Computed values

Formula & System & Functional & Remark & Result \\
\hline
AlMe2Cl adsorbed on β-Si3N4(0001) with 6.0 NH2 and 6.0 NH per nm² & coverage 0.67 × 10¹⁴ cm⁻², molecular state & RPBE-D3//r2SCAN+rVV10 & not checked against measurements; counts from the monomer, though the vapour can be largely dimers & E_ads (negative for stable adsorption) -1.65 eV \\
interstitial O in amorphous InGaZnO4 (cooled at 270 K/ps) & at a site where it rests at charge 0 as a peroxide ion, with O bonded to Ga at 1.90 Å, Ga at 2.04 Å, and O bonded to In at 2.31 Å, Zn at 2.31 Å, In at 2.63 Å & r²SCAN & a learned potential made the glass; not checked against measurements, and a related check on crystals missed; a single hole may be bound too weakly; one site in one model & effective two-electron correlation energy (U_eff) -0.27 eV \\
gaseous RuO2Br2 & name: dibromodioxoruthenium & CCSD(T)//ωB97X-D3(BJ) & not checked against measurements & first vertical ionization energy 9.88 eV; adiabatic ionization energy 9.81 eV; EA_v 2.72 eV; EA_ad 3.28 eV; vertical electron detachment energy of the anion 3.29 eV \\
outward migration of atomic hydrogen at the silicon-terminated (111) surface of NiSi₂ & 9.8 H/nm² adlayer (5/cell), weakest-bound atom, 2.58–5.16 Å deep → subsurface ≤ 2.58 Å deep, most stable site of each range, rest on the surface & BEEF-vdW on rescaled rev-vdW-DF2 geometries & not checked against measurements & effective barrier for the overall process, ZPE not included 0.01 eV \\